First-principles data

Compound, Symmetry, Case, Functional, Remark, Result
LaAuCuGa2, P4/nmm, ε_biax = +1% in the (001) plane, SevenNet-l3i5 (machine-learned potential), -, "energy relative to the unstrained cell 0.882 meV/atom; mean in-plane stress, positive in tension 0.702 GPa"
KOsAlH6, P312, -, MACE-MPA-0 (machine-learned potential), -, elastic constant C11 143.0 GPa; elastic constant C12 54.85 GPa; elastic constant C13 17.42 GPa; elastic constant C33 41.54 GPa; elastic constant C44 0.20 GPa
beta-oxygen (O), -, at 0.5 gigapascals, LDA, "doubtful: the pseudopotential, basis or grid may have caused an error", volume 14.1 Å³ per atom
NbPdSi, Pnma, ε_biax = -1% in the (001) plane, HSE06, -, "density of states within about 0.4 eV of the Fermi level 0.421 states/eV per atom; energy relative to the unstrained cell 2.965 meV/atom; mean in-plane stress, positive in tension -3.226 GPa"
Cs4RbAgO2Se, P4/mmm, -, r2SCAN, -, mean electron effective mass 0.55 electron masses
MnFePtNi9, P4mm, ε_biax = -1.2% in the (001) plane, SevenNet-l3i5 (machine-learned potential), -, volume 11.3 Å³ per atom
AuAlSiSe4, I-4, -, TASK, -, mean electron effective mass 0.23 electron masses
CsMg2Zn2Bi3, R-3m, -, PET-MAD-S 1.6 (machine-learned potential), -, shear modulus (Hill average) 18.60 GPa; Young's modulus (Hill average) 45.51 GPa; elastic constant C11 61.03 GPa; elastic constant C12 16.09 GPa; elastic constant C13 11.72 GPa; elastic constant C33 47.99 GPa
Pt5AgSi, P4/mmm, -, r2SCAN, -, formation energy -0.32 eV per atom
Zn2GaMg, Pmma, uniaxially strained by +1% along [001], MACE-MPA-0 (machine-learned potential), -, volume 17.3 Å³ per atom
MgIn2SiN4, I-42m, +1.6% biaxial strain in the (001) plane, MS0, -, hole mass (harmonic mean over directions) 0.900 m_e
Ga5NAs4, Imm2, -, PBEsol, -, density of states within about 0.2 eV of the Fermi level 0.027 states/eV per atom
HfWSe2Te2, P3m1, at 1.5 gigapascals, r2SCAN+rVV10, -, volume 24.4 Å³ per atom
CoPd, P4/nmm, -, r2SCAN, -, volume 13.0 Å³ per atom
CuSn2Zn3O6, P4mm, -, r2SCAN+rVV10, -, density 5.647 g/cm³; mean distance to the nearest neighbour 2.030 Å; lattice constant a 3.853 Å; lattice constant c 11.75 Å; mean distance from the Cu site to its 4 nearest neighbours 1.948 Å
B2 RhIn, -, uniaxially strained by +1% along [111], PBEsol+SOC, -, density of states within about 0.2 eV of the Fermi level 0.628 states/eV per atom; mean Fermi velocity 3.745 10⁵ m/s
Sc8AsP3Sb4, I4/mmm, -, r2SCAN+SOC, -, density of states within about 0.4 eV of the Fermi level 0.132 states/eV per atom
C3F6, P-1, -, r2SCAN+D3(BJ), -, longest distance from F to its first shell of neighbours 1.349 Å
PtNi8, I4/mmm, -, r2SCAN, -, density of states within about 0.2 eV of the Fermi level 1.275 states/eV per atom; spin polarisation near the Fermi level -77.65 %; largest spin moment on one atom 0.801 μB
Pt2Ta2SSe7, P3m1, -, optB88-vdW, -, density of states within about 0.4 eV of the Fermi level 0.346 states/eV per atom
MgZrPd2, P63/mmc, -, WC, -, density of states within about 0.2 eV of the Fermi level 0.640 states/eV per atom
HfPtSSe3, Pm, -, HSE06+D3, -, density 7.909 g/cm³; mean distance to the nearest neighbour 2.477 Å; lattice constant a 6.056 Å; lattice constant b 3.670 Å; lattice constant c 6.071 Å; β of the conventional cell 90.26 °
CoNi2Ga, P4/mmm, ε_biax = -3% in the (001) plane, AM05, -, "density of states within about 0.2 eV of the Fermi level 1.086 states/eV per atom; mean Fermi velocity 2.203 10⁵ m/s; spin polarisation near the Fermi level -48.62 %; largest spin moment on one atom 1.038 μB; energy relative to the unstrained cell 16.90 meV/atom; mean in-plane stress, positive in tension -8.540 GPa"
CClN, P4/nmm, -, DSH, -, computed smallest direct gap 10.27 eV
Ca4TaNbO9, P3c1, -, PBEsol, -, mean electron effective mass 3.08 electron masses
RuCu3Al4, P4/mmm, -, MACE-MPA-0 (machine-learned potential), -, bulk modulus 148 GPa
C16H24B2P2, P-1, at 0.5 gigapascals, r2SCAN+D3(BJ), -, longest distance from P to its first shell of neighbours 1.895 Å; change in volume -3.780 %
SrBi2O4, R-3m, -, rev-vdW-DF2, -, bulk modulus 54 GPa
BiPOS2, P4/nmm, at 1 GPa, r2SCAN+D3(BJ), -, volume 17.8 Å³ per atom
LiCu2F6, P321, -, PBEsol+D3(BJ), -, density of states within about 0.2 eV of the Fermi level 0.557 states/eV per atom; largest spin moment on one atom 0.000 μB
As4GeS8, F-43m, at 4.5 gigapascals, HSE06+BSE, -, median energy of the optical transitions 4.015 eV
CuSiP2, I-42d, -, PET-OMAD-S (machine-learned potential), without LO-TO splitting, highest zone-center phonon frequency 463 cm⁻¹